DFT results

formula, symmetry, system, theory, result
spinel zinc aluminum sulfide, -, S self-interstitial, r2SCAN with HSE06 band edges, (+2/+3) thermodynamic transition level above the valence band edge 0.01 eV; (+2/+3) thermodynamic transition level below the conduction band edge 3.42 eV; (+1/+2) thermodynamic transition level above the valence band edge 0.21 eV; (+1/+2) thermodynamic transition level below the conduction band edge 3.22 eV; (0/+1) thermodynamic transition level above the valence band edge 0.99 eV; (0/+1) thermodynamic transition level below the conduction band edge 2.44 eV
Ca3BiO6, R-3, "(11-23) surface, ending in Bi over O and, on the other side, ending in O over O, O, O and Ca2O2", r2SCAN, average surface formation energy 0.58 J/m²; mean direction-averaged surface stress (tensile positive) 0.7 N/m